DFT-r2SCAN predicts that BaYPd2 in P4/mmm has an electrons per atom (filled shells, Ba 5p) of 5.9, a band centre from the Fermi level (filled shells, Ba 5p) of -14.09 eV, an electrons per atom (filled shells, Y 4d) of 2.0, a band centre from the Fermi level (filled shells, Y 4d) of -2.54 eV, an electrons per atom (filled shells, Pd 4d) of 9.5 and a band centre from the Fermi level (filled shells, Pd 4d) of -3.06 eV.

r2SCAN+U gives NiMn2V3P6O24 in R3 an electrons per atom (filled shells, P 3p) of 1.0, a band centre from the valence band top (filled shells, P 3p) of -6.02 eV, an electrons per atom (filled shells, O 2p) of 5.0 and a band centre from the valence band top (filled shells, O 2p) of -3.85 eV.

DFT-r2SCAN gives the manganese indium antimonide Mn3InSb5 in P6/mmm an electrons per atom (filled shells, Mn 3d) of 5.8, a band centre from the Fermi level (filled shells, Mn 3d) of -2.40 eV, an electrons per atom (filled shells, In 5s) of 1.9, a band centre from the Fermi level (filled shells, In 5s) of -4.39 eV, an electrons per atom (filled shells, In 5p) of 1.1 and an electrons per atom (filled shells, Sb 5s) of 1.8.

DFT-r2SCAN predicts that the strontium silver fluoride Sr3AgF7 in Cmcm has an electrons per atom (filled shells, Ag 4d) of 9.9, a band centre from the valence band top (filled shells, Ag 4d) of -1.27 eV, an electrons per atom (filled shells, F 2p) of 5.8 and a band centre from the valence band top (filled shells, F 2p) of -3.67 eV.